First-principles data

| compound | symmetry | system | experimental value | method | ΔHf [eV/atom] |
|---|---|---|---|---|---|
| trigonal Mg3Sb2 | P-3m1 | - | formation enthalpy -68.1 kcal/mol | PET-MAD-S 1.6 (machine-learned potential) | -0.50 |
| tetragonal Zr2BiKSe6 | P4/mmm | - | - | PBE | -0.82 |
| trigonal ordered Hg0.5Zn0.5Te | P3m1 | P3m1-ordered, unlike-pair fraction 17% | - | PBE | -0.29 |
| Rb2SnBr4Cl2 | I4/mmm | - | - | PBEsol | -1.42 |